When Pca21 ZrO2 with Se replacing 3.12% of the anions (σ = 0, Zr32O62Se2 simulation cell, monodomain, direction 1 = longest axis, direction 3 = +P defined from the fluorite structure) is calculated with r2SCAN+rVV10, the e33 (clamped-ion) is 0.56 C/m2, the e33^int is -2.44 C/m2 and the clamped-ion C33 is 387 GPa. We ran r2SCAN+rVV10 on Pca2₁ ZrO2 with 12.5% Sc on cation sites, compensated by vacancies on 3.12% of O sites ((001) thin film under 0% epitaxial strain, equal biaxial, one Zr28Sc4O62 SQS supercell, single-domain, Cartesian 1 along the longest lattice vector of the polar cell, 3 along +P with fluorite as the zero of polarization) (remark: functionals disagree widely) and found that its e33 (clamped-ion) is 0.52 C/m2 and its e33^int is -0.86 C/m2. We ran r2SCAN+rVV10 on the polar Pca2₁ phase of ZrO2 with 6.25 cat.% Zn and 6.25 cat.% Mo (at zero stress, single quasirandom Zr28Zn2Mo2O64 supercell without domain walls, tensor axes: 1 long axis, 3 along P (P = 0 in fluorite)) and found that its e33 (clamped-ion) is 0.65 C/m2, its e33^int is -2.60 C/m2 and its clamped-ion C33 is 422 GPa. We ran r2SCAN+rVV10 on wurtzite GaN with Ca on 16.7% of the cation sites and Zr on 16.7% of the cation sites ((0001) film at +2% biaxial strain, one quasi-random Ga32Ca8Zr8N48 cell, single domain) and found that its e33 (clamped-ion) is -0.72 C/m2, its e33^int is 2.67 C/m2 and its clamped-ion C33 is 331 GPa. When the polar Pca2₁ phase of Hf0.5Zr0.5O2 with 3.12 cat.% Ga and 3.12 cat.% P (at zero stress, single quasirandom Hf15Zr15GaPO64 supercell without domain walls, tensor axes: 1 long axis, 3 along P (P = 0 in fluorite)) is calculated with r2SCAN+rVV10, the e33 (clamped-ion) is 0.57 C/m2, the e33^int is -2.11 C/m2 and the clamped-ion C33 is 439 GPa. When Pca2₁ HfO2 with 12.5% Y on cation sites, compensated by vacancies on 3.12% of O sites ((111) thin film under -2% epitaxial strain, equal biaxial, one Hf28Y4O62 SQS supercell, single-domain, Cartesian 1 along the longest lattice vector of the polar cell, 3 along +P with fluorite as the zero of polarization) is calculated with r2SCAN+rVV10, the e33 (clamped-ion) is 0.49 C/m2, the e33^int is -1.56 C/m2 and the clamped-ion C33 is 456 GPa. We ran r2SCAN+rVV10 on calcium- and niobium-codoped wurtzite GaN, with 8.33% and 4.17% of cation sites occupied, respectively (unstressed single-domain crystal, disorder represented by a single Ga42Ca4Nb2N48 quasirandom cell) and found that its e33 (clamped-ion) is -0.87 C/m2, its e33^int is 1.88 C/m2 and its clamped-ion C33 is 412 GPa.